Calculated properties

Calculations on CH3C(CH2)NCH* → CH3C(CH)NCH* + H* on the Si-terminated CoSi2(111) surface with rev-vdW-DF2 (remark: not checked against measurements) yield a ΔE of reaction with adsorbates at infinite separation of -0.21 eV. Calculations on an O atom (bonded to 3 In; 3.08 Å from the defect) at an O vacancy holding one H (charge -1; as H on metal; the missing O was bonded to 4 In; nearest metals Ga at 1.7 Å, In at 1.7 Å, In at 1.8 Å, In at 3.2 Å and Zn at 3.6 Å) in a-InGaZnO (In:Ga:Zn = 4:1:1) with HSE06 on r2SCAN geometries (remark: such values missed their lab check; a learned potential made the glass; it may ionize in a larger cell; metals trap two of the electrons, and in HSE06 such forms are almost never as stable as charge +1) yield a ¹⁷O quadrupole coupling constant (C_Q) of 4.42 MHz. With DFT (r2SCAN), we obtain for the fcc Ir Σ7(321)[-111] symmetric tilt GB with Si solute (substitutional at Ir site, 3.62 solute atoms/nm²) (remark: the solute changed the boundary's structure) a minimum Si-Ir internuclear distance of 2.34 Å, a Bader partial charge on the Si solute of 1.57 e and an expansion normal to the boundary relative to the clean boundary of -0.10 Å. With HSE06 (partly with r2SCAN force constants) + T-matrix and Boltzmann transport, we obtain for Er incorporated on the Si sublattice (Er_Si) in 4H-CSi (space group P63mc) (4H structure, k site of the Si sublattice, defect charge -1, phonon-carrier scattering excluded, isotropic average) (remark: the same calculation in r2SCAN missed its lab check on dopants that give free carriers; the defect's scattering is probably a little low; rough, as it's largely extrapolated to long waves; from a small supercell, whose images affect the defect strongly) a κph (T = 300 K, n_def = 1 × 10²¹ cm⁻³) of 37.6 W m⁻¹ K⁻¹.